{"compound": "Li3Mn2TaS6", "space_group": "C2/m", "method": "DFT-r2SCAN", "CBM effective mass [mₑ]": 0.99}
{"compound": "RbMgNpTe3", "space_group": "Cmcm", "method": "r²SCAN+rVV10", "CBM effective mass [mₑ]": 3.60}
{"compound": "C14H18Cl3NO2S", "space_group": "P2_1", "method": "r²SCAN+rVV10", "CBM effective mass [mₑ]": 21.00}
{"compound": "Zn3GaB6PO12", "space_group": "R3m", "method": "DFT-r2SCAN", "CBM effective mass [mₑ]": 0.61}
{"compound": "PO2", "space_group": "P2_1/m", "method": "r²SCAN+rVV10", "CBM effective mass [mₑ]": 1.70}
{"compound": "ZnMnF5", "space_group": "C2/c", "method": "r²SCAN+U", "CBM effective mass [mₑ]": 2.80}
{"compound": "C2H7NaO4S2", "space_group": "Pna2_1", "method": "r²SCAN+rVV10", "CBM effective mass [mₑ]": 0.95}
{"compound": "TaO(AsO4)", "space_group": "Pnma", "method": "DFT-r2SCAN", "CBM effective mass [mₑ]": 0.94}
{"compound": "KNb3O6(TeO3)2", "space_group": "Pbcm", "method": "DFT-r2SCAN", "CBM effective mass [mₑ]": 1.50}
{"compound": "AgScTe2", "space_group": "R3m", "method": "r²SCAN+rVV10", "CBM effective mass [mₑ]": 0.60}
{"compound": "Y2FeCrO6", "space_group": "P2_1/c", "method": "r²SCAN+U", "CBM effective mass [mₑ]": 3.60}
{"compound": "Sc2GeI2", "space_group": "R-3m", "method": "r²SCAN+rVV10", "CBM effective mass [mₑ]": 0.47}